At the PBEsol level, Cd2B5O9I·H2O (space group P1) shows a magnetization M of 0.00 μB per atom.
At the r²SCAN+rVV10 level, tetragonal BaGe₂H (space group P4/nmm, tetragonal) shows a magnetization M of 0.00 μB per atom.
At the HSE06 level, CaGaAlO4 (space group Imma) shows a magnetization M of 0.00 μB per atom.
At the r2SCAN level, L21 CuAuZn₂ shows a magnetization M of 0.00 μB per atom.